First-principles data

TiSO5 [Pnma], +1.6% (001) biaxial strain, out-of-plane dimension fixed by PBEsol (remark: doubtful) -> average electron effective mass 1.08 m_0